DFT results

Formula; System; Theory; Remark; Isotropic H-1 hyperfine coupling of the atom with the most spin (charge state 0) [MHz]
interstitial H near the SiO₂/Si₀.₇₅Ge₀.₂₅(110) interface, with Si₀.₇₅Ge₀.₂₅ strained to match Si; 4.3 Å into the amorphous SiO2 from interface 1, bonded to 1 Si at charge +1, bonded to 1 Si at charge -1; HSE06; "one site in one model; this method missed its lab check"; 1454.3